{"formula": "GaAs (gallium(III) arsenide)", "sg": "No. 186", "case": "I_2 stacking fault on (0001), image separation of 53 Å", "xc": "DFT-r2SCAN", "remark": "not checked against measurements; a shift away from the gap comes only from the repetition", "calculated band gap reduction [eV]": 0.003, "VBM shift relative to the perfect crystal [eV]": -0.008, "conduction band minimum relative to that of the pristine bulk [eV]": -0.011}
{"formula": "Ge (germanium)", "sg": "No. 227", "case": "twin lamella with a thickness of 3d (d = interplanar spacing) on (111), both interfaces combined, period 59 Å", "xc": "HSE06 on r²SCAN geometries", "remark": "not checked against measurements", "calculated band gap reduction [eV]": 0.087, "VBM shift relative to the perfect crystal [eV]": 0.025, "conduction band minimum relative to that of the pristine bulk [eV]": -0.062, "calculated band gap of the perfect crystal [eV]": 0.753}
{"formula": "GaP", "sg": "F-43m", "case": "coherent twin boundary on (111), a rotation twin, repeated every 34 Å", "xc": "DFT-r2SCAN", "remark": "not checked against measurements", "calculated band gap reduction [eV]": 0.013, "VBM shift relative to the perfect crystal [eV]": 0.012, "conduction band minimum relative to that of the pristine bulk [eV]": -0.001}
{"formula": "ZnS (zinc sulphide)", "sg": "No. 216", "case": "APB on (110), with in-plane displacement from the ideal configuration, normal strain ε_⊥ = −3%, including work against constant σ_⊥, fault repeat distance 30 Å", "xc": "HSE06 on r²SCAN geometries", "remark": "not checked against measurements", "calculated band gap reduction [eV]": 1.723, "VBM shift relative to the perfect crystal [eV]": 1.344, "conduction band minimum relative to that of the pristine bulk [eV]": -0.378, "calculated band gap of the perfect crystal [eV]": 3.387}